O interstitial near the amorphous La₂O₃/amorphous SiO₂ interface, in amorphous La₂O₃, 3.2 Å away from interface 1, relaxed coordination 4 × La + 1 × O in charge state +2 and 4 × La in charge state -2 by TASK (remark: one site in one model; a metastable level in HSE06; includes a wider rearrangement of the stack; the defect moves or rebonds away from this site; not converged with the cell's size; its depth differs with its charge; the same calculation in HSE06 missed its lab check) => transition level above valence band of amorphous La2O3 (0/-1) 1.22 eV, transition level above valence band of amorphous La2O3 (-1/-2) 0.27 eV